AgGa7 [Fm-3m] was studied in PBEsol, where its E$_{form}$ equals 0.0 eV/atom.

Within PBEsol, Zn$_{3}$HgW$_{2}$O$_{8}$ [#1] (-2.4% uniaxial strain along [001]) is found to have a strain energy E$_{s}$ of 1.522 meV per atom and an axial stress under uniaxial loading (tensile positive) of -1.456 GPa.

CoPdGe$_{4}$ [#166] (-1% biaxial strain in the (0001) plane) was studied in PBEsol, where its near-Fermi-level density of states (DOS, window half-width ≈ 0.2 eV) equals 0.358 states/eV per atom, its strain energy E$_{s}$ equals 1.409 meV per atom and its average in-plane stress (tensile positive) equals -1.073 GPa.

Within r2SCAN, AlScN$_{2}$ [#12] (-1.5% biaxial strain in the (100) plane) is found to have a volume of 10 Å³ per atom.